When Sr₄CaCdN₂Bi₂ [P4/mmm] (1/1 SL) is calculated with TASK, the theoretical bandgap energy is 0.62 eV.
We ran DFT (PBEsol) on CuAuCs₂Te₂ [C2/m] (remark: doubtful) and found that its direction-averaged hole mass mh (harmonic mean) is 0.364 m₀.
When LuScSe2 [P-3m1] (4 + 4 superlattice) is calculated with PET-MAD-S 1.6 (machine-learned potential), the ΔEf is -1.82 eV/atom.
Experimentally, ZnLaAsO (P4/nmm) has an optical gap of 1.5 eV (direct allowed; weak absorption tail below 3 eV, assigned with bulk data and calculations, optical absorption). We ran HSE06 hybrid DFT on ZrCuSiAs-type ZnLaAsO and found that its theoretical bandgap energy is 1.36 eV.
We ran PET-OMat-S (machine-learned potential) on AuCuNiSr [Pc] (2/2 SL) and found that its compression modulus is 57 GPa.
We ran HSE06 hybrid DFT on Si₂Ge₂N₄SO [Cm] (1/1 SL) and found that its avg. distance from Ge to its 3 NNs is 1.799 Å and its avg. distance from Si to its 3 NNs is 1.731 Å.
When CuDyOSe [P4/nmm] is calculated with r2SCAN meta-GGA, the net spin moment is 1.25 μB per atom.
When Ag₈InSbBi₂ [P-4m2] (2/2 SL) is calculated with r2SCAN meta-GGA, the theoretical bandgap energy is 0.00 eV.
We ran N12-SX on AuCuRb₂C₄ [P4/mmm] (1/1 SL) and found that its median of the energy distribution of optical transitions is 6.112 eV.
We ran DFT (PBEsol) on PtFr₂H₂ [I4/mmm] and found that its electron effective mass m* is 0.31 m₀.
When Ca2LaGeN [P4/mmm] is calculated with HSE06 hybrid DFT (remark: doubtful: it includes the strain energy of another functional's geometry), the ΔEf is -0.98 eV/atom.
We ran mBEEF on HgZnBa₂O₄ [P2/m] (1/1 SL) (remark: doubtful) and found that its direction-averaged hole mass mh (harmonic mean) is 1.623 m₀.